Calculated properties

| Compound | Space group | Theory | Result |
|---|---|---|---|
| sodium thallium silver selenide (NaTl2AgSe2) | No. 72 | r2SCAN+rVV10 | mean Na Bader volume 9.1 Å3; mean Tl Bader volume 31.5 Å3; mean Ag Bader volume 19.9 Å3; mean Se Bader volume 32.3 Å3 |
| hafnium pyroarsenate | No. 15 | DFT-r2SCAN | electron mass 9° off the [10−1] direction 0.45 mₑ; electron mass 9° off the [101] direction 0.58 mₑ; effective mass of electrons along the crystallographic b axis 0.65 mₑ |
| intermetallic ScHf4In5 | No. 123 | DFT-r2SCAN | ħω_p 4.77 eV; square root of the mean-square Fermi velocity 5.83 ×10⁵ m/s; ρλ 13.3 ×10⁻¹⁶ Ω m²; minimum plasma frequency 3.42 eV; largest principal value of ωp 5.31 eV; figure of merit ρλ along the optimal transport axis 10.9 ×10⁻¹⁶ Ω m² |
| Ba2ReO6H | No. 8 | DFT-r2SCAN | formation energy -2.37 eV per atom |
| yttrium iridium germanide (Y2Ir3Ge5) | No. 72 | DFT-r2SCAN | ħω_p 2.45 eV; square root of the mean-square Fermi velocity 3.43 ×10⁵ m/s; ρλ 31.5 ×10⁻¹⁶ Ω m²; minimum plasma frequency 2.38 eV; largest principal value of ωp 2.49 eV; figure of merit ρλ along the optimal transport axis 30.4 ×10⁻¹⁶ Ω m² |
| Hf3Po2 | No. 139 | r2SCAN+rVV10 | λ_dip (reflectance) 600 nm; dip reflectivity R_dip 37 % |
| CaLa2NiPt8 | R-3m | DFT-r2SCAN | magnetic moment at the Ni site 0.57 μB |
| AlRuIrO6 | P-31c | DFT-r2SCAN | number of 3p electrons per aluminum atom in filled states 0.6; mean energy of the filled aluminum 3p states measured from the Fermi level -6.02 eV; number of 4d electrons per ruthenium atom in filled states 5.8; mean energy of the filled ruthenium 4d states measured from the Fermi level -3.97 eV; number of 5d electrons per iridium atom in filled states 6.6; mean energy of the filled iridium 5d states measured from the Fermi level -3.82 eV |
| strontium palladium indium antimonide (Sr2Pd4In3Sb) | No. 115 | DFT-r2SCAN | formation energy -0.71 eV per atom |
| cobalt platinum arsenide (CoPt5As) | No. 123 | DFT-r2SCAN | electronic density of states at the Fermi level N(EF) 0.42 per eV per atom |
| barium aluminum telluride (Ba3Al2Te6) | No. 15 | r2SCAN+rVV10 | tellurium 5p band centre (filled states only, valence band top at zero) -1.69 eV |
| magnesium manganese oxide (Mg2MnO4) | No. 65 | r2SCAN+U | electron effective mass along c 1.0 mₑ; me* along a 2.1 mₑ; effective mass of electrons along the crystallographic b axis 11 mₑ |